crystal & space group & case & method & remark & conduction-band effective mass [m_0] & experimental value \\
\hline
Li2TaNbO6 & No. 148 & P = 5 GPa & DFT-PBE & - & 0.64 & - \\
Zr2Si3C5 & No. 160 & - & DFT-r2SCAN & - & 0.52 & - \\
YScAlN3 & No. 156 & - & DFT-PBEsol & doubtful: the gap is so narrow that the bands may be inverted & 0.27 & - \\
ordered In1.5Al0.5O3 & No. 8 & - & DFT-PBE & - & 0.18 & - \\
SnSi7C8 & Pm & - & GFN1-xTB (tight binding) & - & 0.59 & - \\
ordered Mg0.4Zn0.6O & No. 44 & (001) biaxial strain, ε = +1% & DFT-PBEsol & - & 0.24 & - \\
YGaSc2Al2N6 & C2 & at 2 GPa & DFT-PBE & - & 0.41 & - \\
SrCaTi2O6 & No. 121 & applied [100]–[001] shear of +3% & DFT-PBEsol & - & 0.78 & - \\
Na2LiS3 & Amm2 & -2% biaxial strain in the (001) plane & DFT-PBE & - & 0.32 & - \\
Mg2ZrGeO6 & No. 146 & - & DFT-PBE & - & 0.53 & - \\
Zr2PtNiSn2 & R3m & +3% uniaxial strain along [1-100] & DFT-PBE & doubtful & 0.91 & - \\
Ga5BN6 & No. 146 & - & DFT-r2SCAN & - & 0.23 & - \\
KTaO3 & R-3 & - & DFT-r2SCAN & - & 2.47 & KTaO3 (perovskite, Pm-3m): electron mass 0.8 m_e (density-of-states, Seebeck coefficient) \\
Mg2SnGeN4 & No. 7 & - & mBJ & - & 0.29 & - \\
Rb2AgYCl6 & No. 225 & - & DFT-PBEsol & - & 0.37 & - \\
h-BN & No. 194 & ε = +1.6% along [11-20], all other strain components zero & DFT-PBEsol & - & 0.51 & - \\
Ag2TaNbO6 & R-3 & - & DFT-PBEsol & - & 0.44 & - \\
CdZn7O8 & Amm2 & on the lattice of MgZn7O8 & DFT-r2SCAN & - & 0.16 & - \\
K2SnBr6 & No. 14 & (001) biaxial strain, ε = -1% & DFT-PBEsol & - & 0.54 & - \\
Mg4GeSiO8 & No. 156 & -1.6% [0001] uniaxial strain & WC & - & 0.41 & - \\
ordered Sn0.25Ge0.75O2 & No. 12 & +0.5% [001] uniaxial strain & DFT (LDA) & - & 0.23 & - \\
Mg2Hg3Zn3S8 & No. 156 & - & PW91 & - & 0.11 & - \\
Sn3N4 & I-43d & - & DFT-PBE & - & 0.14 & - \\
AlGa3P4 & P-43m & +2.4% biaxial strain in the (001) plane, other dimensions held & DFT-PBEsol & - & 0.31 & - \\
24R-ZnS & No. 160 & (11-20)-plane biaxial strain: +3%, cell clamped out of plane & DFT-PBE & - & 0.16 & unstrained ZnS (phase not stated): electron mass 0.28 m_e (at Γ) \\
Bi2FeAlO6 & No. 148 & (0001)-plane biaxial strain: +2%, cell clamped out of plane & LDA+U & - & 0.89 & - \\
B2NP & P3m1 & - & BLYP & doubtful & 0.53 & - \\
CrNbO4 & No. 63 & - & DFT-PBE & not the ground state & 0.83 & - \\
Bi2SbTe3 & No. 156 & (0001) biaxial strain, ε = -1% & PBE+D3(BJ) & doubtful: the gap is so narrow that the bands may be inverted & 0.09 & - \\
ordered Ge0.25Si0.75O2 & No. 81 & - & DFT-PBEsol & - & 0.60 & - \\
Hf2ZrTiO8 & C222 & +3.6% biaxial strain in the (001) plane & PBE+SOC & doubtful & 1.06 & - \\
SnWO5 & No. 6 & - & DFT-PBE & doubtful & 0.53 & - \\